* aqueous conversion of [Cu(C5HF6O2)(H2O)2] (distorted tetrahedral, singlet, ligand bound by 2 carbonyl O) to [Cu(C5HF6O2)(H2O)3] (seesaw, singlet, ligand bound by 1 carbonyl O), balanced by liquid water; ligand, in any protonation state: hexafluoroacetylacetonate: PBE0-D3(BJ)/SMD//B3LYP-D4 with no outer waters (remark: not checked against measurements) standard Gibbs free energy change at 25 °C 21.5 kJ mol⁻¹
* MgPd5P (P4/mmm), averaged over orientations, single crystal with fully diffuse surfaces: r2SCAN + a Boltzmann size-effect model (remark: not checked against measurements; its bulk resistivity comes from a calculation that missed its lab check) thin-film resistivity at 295 K and 5 nm thickness 30.0 μΩ·cm, thin-film resistivity at 295 K and 10 nm thickness 21.1 μΩ·cm, thin-film resistivity at 295 K and 20 nm thickness 16.2 μΩ·cm, thin-film resistivity at 295 K and 50 nm thickness 13.1 μΩ·cm
* a-HfO$_2$ slab with 6.7 surface OH per nm², reaction O-[C8H11O2Si]* + Hf(NMe2)4 → O-Hf(NMe2)3* + [C8H11O2Si]NMe2* (Hf(NMe2)4 = tetrakis(dimethylamido)hafnium) at a full inhibitor layer of trimethoxy(phenyl)silane (bound by SiPh(OMe)3 + H* → SiC8H11O2* + CH4O; 2.5 per nm²), less one molecule per cell,, 1.19 nm² cell: rev-vdW-DF2//r2SCAN+rVV10 (remark: not checked against measurements; one patch of a glass that a learned potential made; the reference layer relaxed to a lower form) E(adsorbed products) − E(separated reactants) 0.39 eV
* a Si dangling bond (backed by two Si and one Ge) near the interface of HfO2/SiO2 on Si0.75Ge0.25(001) strained to Si, 0.4 Å into the Si0.75Ge0.25 from interface 1, the upper (001) face of Si0.75Ge0.25 against SiO2, total charge 0, reaction: Si-H → bare Si + H in a nearby bond: DFT (r2SCAN) (remark: one path at one site in one model; the same calculation in HSE06 missed its lab check) forward energy barrier 2.44 eV
* Ir (111), bare, reaction MoCl5 → MoCl4* + Cl*, 1.02 nm² cell: optB88-vdW//r2SCAN+rVV10 (remark: not checked against measurements) E(adsorbed products) − E(separated reactants) -3.50 eV
* initially clean Rh(111) after adsorption of 1.3 H atoms per nm², reaction H(g) → H(surface), 0.75 nm² cell: RPBE//r2SCAN+rVV10 (remark: r2SCAN+rVV10 missed its lab check; its electronic state is in doubt; r2SCAN+rVV10's magnetism here may be an artefact) average reaction energy from zero to this coverage -2.65 eV
* H2O adsorbed on GaN(0001), with OH on three in four of the top Ga atoms and H2O on the rest, coverage 0.95 per nm², intact: HSE06-D3//r2SCAN+rVV10 (remark: not checked against measurements; the slab has an unscreened polarization field; the surface is metastable, as it has a lower form; a bond of the surface opens) adsorbate binding energy E$_b$ (more negative = stronger binding) -0.77 eV
* gaseous WCl5(OEt), name: pentachloro(ethoxo)tungsten: ωB97M-V//ωB97X-D3(BJ) Cl 3p contribution to the orbital from which the electron is removed in vertical ionisation 99 %, RMS radius of the orbital vacated by vertical ionization 2.1 Å